Simulation summary

We ran DFT (r2SCAN) on cubic SrTiO₃ (Pm-3m) with W/(W+Ti) = 3.7% (6.2×10²⁰ cm⁻³) (periodic array of neutral dopants, at the undoped r2SCAN lattice) (remark: not checked against measurements) and found that its spin–orbit coupling (SOC) contribution to the Fermi level position above the conduction band bottom for rigid-band filling of the pure host to the same electron density is 0.009 eV.
When Ta_Ge-doped rutile-type GeO₂ (P42/mnm) at 6.25% Ge-site occupancy (2.2×10^21 cm^-3) (periodic array of neutral dopants, at the undoped r2SCAN lattice) is calculated with DFT (r2SCAN) (remark: not checked against measurements; dopant states pin the Fermi level, so the carrier count is an estimate), the spin–orbit coupling (SOC) contribution to the Fermi level position above the conduction band bottom for rigid-band filling of the pure host to the same electron density is 0.000 eV.
When α-Ga₂O₃ (R-3c) containing 2.6×10²¹ cm⁻³ substitutional Zr on Ga sites (6.25% site fraction) (periodic array of neutral dopants, at the undoped r2SCAN lattice) is calculated with DFT (r2SCAN) (remark: not checked against measurements), the spin–orbit coupling (SOC) contribution to the Fermi level position above the conduction band bottom for rigid-band filling of the pure host to the same electron density is 0.000 eV.